Q: What does DFT (PBE) give for cubic perovskite strontium hafnate?
A: The volume is 14.2 Å³/atom.

Task: estimate the DFT (PBEsol) result for a sheet of In2GaS3.
Answer: mean distance to the nearest neighbour 2.422 Å, height between the outermost atoms 5.316 Å, lattice constant a 3.741 Å, lattice constant b 19.51 Å and mean distance from the S site to its 3 nearest neighbours 2.455 Å

Q: What does Stillinger-Weber (force field) give for rhombohedral ZnHgS2 [R3m, #160] (remark: without LO-TO splitting)?
A: The top optical phonon is 450 cm-1.

Q: What does DFT (PBEsol) give for rhombohedral lithium metaarsenate (LiAsO3) [R-3c, #167]?
A: The lowest optical phonon at the zone centre (negative if imaginary) is -28.15 cm⁻¹, the mean electronic relative permittivity is 3.886, the long-wavelength refractive index (mean over directions) is 1.971 and the birefringence (extraordinary less ordinary index) is -0.144.